Computed values

* orthorhombic Sm₂ZrS₅ (space group Pnma): r²SCAN shifted to the HSE06 gap zero-frequency electronic refractive index 2.81, ε_inf 7.89, refractive index at a wavelength of 589 nm 3.07, optical anisotropy Δn in the long-wavelength limit 0.082, birefringence at 589 nm 0.136, direct absorption edge (α = 1 μm⁻¹) 2.45 eV
* monoclinic Pd₈Ga₂Sb (space group C2/m): r2SCAN meta-GGA Pd 4d PDOS at E_F (states/eV/Pd atom) 0.28, Ga 4s PDOS at E_F (states/eV/Ga atom) 0.084, Ga 4p PDOS at E_F (states/eV/Ga atom) 0.35, Sb 5s PDOS at E_F (states/eV/Sb atom) 0.072, Sb 5p PDOS at E_F (states/eV/Sb atom) 0.44
* cubic Ba₂LuCmO₆ (space group Fm3̄m): r2SCAN meta-GGA colour parameter L* 34, CIELAB red-green coordinate a* -2, yellowness (b*) 2, chroma C* 3
* orthorhombic Sc₃O₂F₅ (space group Pnma): r2SCAN meta-GGA hole effective mass along the a axis 0.79 m₀, c-axis hole mass m_h,c 12 m₀